First-principles data

PBE gives LaScAl2O6 (space group R32) a me* of 2.17 m₀.

vdW-DF-cx predicts that the strontium lead titanium oxide SrPbTi2O6 (space group P4/mmm) (-1% (001) biaxial strain) (remark: doubtful) has a me* of 0.61 m₀.

PBE predicts that HgGeSe2 (space group Pmn2_1) (remark: doubtful: it relaxed to a cell whose proportions differ from the given one's by over 8%) has a me* of 0.34 m₀.

r²SCAN+rVV10 predicts that the lutetium scandium aluminum oxide LuScAl2O6 (space group P4/mmm) has a me* of 0.76 m₀.

r²SCAN predicts that monoclinic NaOH (space group P21/m) (+1% biaxial strain in the (001) plane) has a me* of 0.51 m₀.

PBEsol predicts that the strontium hafnium oxide Sr4Hf3O10 (space group I4/mmm) has a me* of 0.50 m₀.

GLLB-SC gives Ga2SeS (space group P-6m2) (-2% strain applied along the [1-100] axis) (remark: doubtful) a me* of 0.42 m₀.

PBEsol predicts that the strontium hafnium titanium oxide Sr2HfTiO6 (space group Pmm2) (uniaxial [010] strain of +2%, laterally clamped) has a me* of 1.79 m₀.

PBEsol predicts that the barium strontium zirconium oxide BaSrZr2O6 (space group Amm2) (+4.5% (001) biaxial strain, out-of-plane dimension fixed) has a me* of 0.59 m₀.

PBEsol+D3 predicts that Ga2Al3P3As2 (space group R3m) (+1.5% (0001) biaxial strain) has a me* of 0.12 m₀.

rev-vdW-DF2 gives La2GeCl2 (space group R-3m) a me* of 0.35 m₀.

PBEsol predicts that the zinc indium gallium telluride ZnInGaTe4 (space group C2) (+3% (001) biaxial strain, out-of-plane dimension fixed) (remark: doubtful: it relaxed to a cell whose proportions differ from the given one's by over 8%) has a me* of 0.09 m₀.

PBEsol gives HfZr2TiS8 (space group P-4m2) a me* of 0.15 m₀.

PBE gives In2AgCuCl8 (space group P-4) a me* of 0.56 m₀.

SCAN predicts that InAlSb2 (space group Pmn21) has a me* of 0.13 m₀.

vdW-DF-C09 predicts that the tin lead oxide SnPbO2 (space group Cmc2_1) (+3% (001) biaxial strain) has a me* of 0.23 m₀.